DFT results

- isolated Mo adatom on Ta(110) with 25% Cu in the top layer: transition-state theory on RPBE with r2SCAN+rVV10's prefactor (remark: not checked against measurements; the added element's arrangement is assumed; the prefactor is assumed, and may be tenfold off) rate per path of exchange with a surface atom (25 °C) 120 s⁻¹, rate per path of exchange with a surface atom (100 °C) 16000 s⁻¹, rate per path of exchange with a surface atom (250 °C) 4.5e+06 s⁻¹, rate per path of exchange with a surface atom (400 °C) 1e+08 s⁻¹
- isolated Ru adatom on Cu(111) with 25% Pb in the top layer: transition-state theory on PBEsol with r2SCAN+rVV10's prefactor (remark: not checked against measurements; the adatom is metastable, as it's lower once it enters or rearranges the surface; functionals disagree on its spin; the added element's arrangement is assumed; the prefactor is assumed, and may be tenfold off) rate per path of exchange with a surface atom (25 °C) 2.9e-08 s⁻¹, rate per path of exchange with a surface atom (100 °C) 0.00030 s⁻¹, rate per path of exchange with a surface atom (250 °C) 11 s⁻¹, rate per path of exchange with a surface atom (400 °C) 3800 s⁻¹
- single Mo adatom on fcc Co(100): transition-state theory on RPBE (remark: the same calculation in r2SCAN+rVV10 missed its lab check on barriers; the prefactor is assumed, and may be tenfold off) rate per path of exchange with a surface atom (25 °C) 90 s⁻¹, rate per path of exchange with a surface atom (100 °C) 11000 s⁻¹, rate per path of exchange with a surface atom (250 °C) 2.6e+06 s⁻¹, rate per path of exchange with a surface atom (400 °C) 5.3e+07 s⁻¹
- a single Ir adatom on Ir(111) with In in a quarter of its top layer: transition-state theory on RPBE with r2SCAN+rVV10's prefactor (remark: not checked against measurements; the added element's arrangement is assumed; the prefactor is assumed, and may be tenfold off) rate per path of exchange with a surface atom (25 °C) 1.9e-06 s⁻¹, rate per path of exchange with a surface atom (100 °C) 0.0073 s⁻¹, rate per path of exchange with a surface atom (250 °C) 87 s⁻¹, rate per path of exchange with a surface atom (400 °C) 16000 s⁻¹
- isolated Cu adatom on Mo(110) with 25% Sb in the top layer: transition-state theory on PBEsol with r2SCAN+rVV10's prefactor (remark: not checked against measurements; the added element's arrangement is assumed; the prefactor is assumed, and may be tenfold off) rate per path of exchange with a surface atom (25 °C) 1.9 s⁻¹, rate per path of exchange with a surface atom (100 °C) 550 s⁻¹, rate per path of exchange with a surface atom (250 °C) 340000 s⁻¹, rate per path of exchange with a surface atom (400 °C) 1.2e+07 s⁻¹
- single Ru adatom on 2 ML pseudomorphic Cu/Ru(0001): transition-state theory on r2SCAN+rVV10 (remark: not checked against measurements; the adatom is metastable, as it's lower once it enters or rearranges the surface; the added element's arrangement is assumed; the prefactor is assumed, and may be tenfold off) rate per path of exchange with a surface atom (25 °C) 1.6e+07 s⁻¹, rate per path of exchange with a surface atom (100 °C) 2.7e+08 s⁻¹, rate per path of exchange with a surface atom (250 °C) 7.2e+09 s⁻¹, rate per path of exchange with a surface atom (400 °C) 4.7e+10 s⁻¹
- isolated Mo adatom on W(100): transition-state theory on PBEsol with r2SCAN+rVV10's prefactor (remark: the same calculation in r2SCAN+rVV10 missed its lab check on barriers; the prefactor is assumed, and may be tenfold off) rate per path of exchange with a surface atom (25 °C) 4.8e-23 s⁻¹, rate per path of exchange with a surface atom (100 °C) 5.2e-16 s⁻¹, rate per path of exchange with a surface atom (250 °C) 5.4e-08 s⁻¹, rate per path of exchange with a surface atom (400 °C) 0.0015 s⁻¹
- a single Mo adatom on Au(100): transition-state theory on RPBE with r2SCAN+rVV10's prefactor (remark: the same calculation in r2SCAN+rVV10 missed its lab check on barriers; the adatom is metastable, as it's lower once it enters or rearranges the surface; functionals disagree on its spin; the prefactor is assumed, and may be tenfold off; only a scale, as the barrier is under 3 kT) rate per path of exchange with a surface atom (25 °C) 2e+11 s⁻¹, rate per path of exchange with a surface atom (100 °C) 3.6e+11 s⁻¹, rate per path of exchange with a surface atom (250 °C) 6.8e+11 s⁻¹, rate per path of exchange with a surface atom (400 °C) 9.7e+11 s⁻¹
- isolated Rh adatom on Rh(111) with in-surface Bi at a concentration of 1/4 ML: transition-state theory on PBEsol (remark: not checked against measurements; the added element's arrangement is assumed; the prefactor is assumed, and may be tenfold off) rate per path of exchange with a surface atom (25 °C) 0.31 s⁻¹, rate per path of exchange with a surface atom (100 °C) 99 s⁻¹, rate per path of exchange with a surface atom (250 °C) 71000 s⁻¹, rate per path of exchange with a surface atom (400 °C) 2.7e+06 s⁻¹